Computed values

formula & symmetry & system & theory & remark & result \\
\hline
α-quartz SiO2(0001) with 9.7 geminal silanols per nm² & - & band of the symmetric C-H stretch of CH3 bonded to Si (3 modes per cell) at the reacting site after the step O-H* + SiMe3(NMe2) → O-SiMe3* + HNMe2, 1.4 nm² cell & rev-vdW-DF2 & the product may have lower forms & average length of the stretching bonds 1.103 Å \\
Hf in place of one Al atom 5.7 Å below the Al-terminated NiAl(100) surface & - & - & rev-vdW-DF2 & - & Hf height above the topmost atoms of the clean surface -5.67 Å; shift of Hf from its lattice site 0.06 Å; nearest-neighbor Hf–Ni distance 2.56 Å; nearest-neighbor Hf–Al distance 2.92 Å; Bader effective charge of Hf 1.31 e; max. host atom displacement 0.13 Å \\
HfO$_2$ (hafnium oxide) & #29 & lanthanum-silicon pair (La$_{\mathrm{Hf}}$–Si$_{\mathrm{Hf}}$), charge 0, spin 1/2, about C1 symmetry, nucleus: O with 1 O at 2.09 Å and 3 Hf at 2.14 to 2.23 Å, with the most spin & PBEsol on HSE06 geometries & a lower, rearranged state exists; the electron may be partly the host's own & isotropic part of the ¹⁷O hyperfine tensor -47.7 MHz; uniaxial hyperfine constant b of the oxygen-17 nucleus (A∥ = a + 2b) -81.1 MHz; quadrupolar coupling constant χ of oxygen-17 -7.89 MHz; N↑ − N↓ in the atom's Voronoi cell 0.519 electrons \\
BP on WSSe (Se-W-S from the bottom) in AbA Ac stacking & - & sites lettered from the bottom, anions in capitals, strained to a common lattice & rev-vdW-DF2 & not checked against measurements; sensitive to the choice of valence shells & energy vs. the AbA Ba stacking 27.06 meV per unit cell; spacing of the atomic planes bounding the van der Waals gap 3.671 Å \\
transition state for O diffusion into Si/Ti-terminated Ti$_5$Si$_3$(0001) & - & the most weakly bound atom of an adsorbed layer of 4.2 O atoms/nm² (2 per cell), with the others left on the surface, between its most stable site up to 2.15 Å deep and that 2.15 to 4.3 Å deep & rev-vdW-DF2 & - & lower transverse-mode frequency of oxygen in the rigid-lattice approximation 509 cm^-1; upper transverse-mode frequency of oxygen in the rigid-lattice approximation 517 cm^-1 \\
TiSi (titanium monosilicide) & #62 & helium in an interstitial position (He$_{\mathrm{i}}$), under 1 bar of He, if no compound forms & PBEsol on rescaled r2SCAN geometries & not checked against measurements & log₁₀ c$_{eq}$ (dissolved He atoms per host atom, T = 100 °C) -56.2; log₁₀ c$_{eq}$ (dissolved He atoms per host atom, T = 400 °C) -33.9; log₁₀ c$_{eq}$ (dissolved He atoms per host atom, T = 800 °C) -23.5 \\
alpha-quartz germanium dioxide & #152 & fluorine-vacancy pair (F$_{\mathrm{O}}$–V$_{\mathrm{Ge}}$), charge -1, atom: Ge with 1 F at 1.72 Å and 3 O at 1.74 to 1.75 Å, 1.7 Å from the defect & HSE06 ΔSCF on r2SCAN geometries & such values missed their lab check & Ge 2p core-level shift (CLS) referenced to the ideal bulk crystal -0.06 eV \\
Se replacing a dangling-bond N atom whose three back-bonds go to Ga, near the SiO$_2$/Al$_{0.25}$Ga$_{0.75}$N interface on the polar faces of Al$_{0.25}$Ga$_{0.75}$N & - & 1.1 Å into the Al0.25Ga0.75N from interface 2, the N face, (000-1), of Al0.25Ga0.75N against SiO2 & DFT-r2SCAN & one site in one model; not checked against measurements & passivation reaction energy (negative if exothermic) exchanging atoms with trigonal Se and N2 molecules (Fermi level at mid-gap of Al0.25Ga0.75N) 0.30 eV \\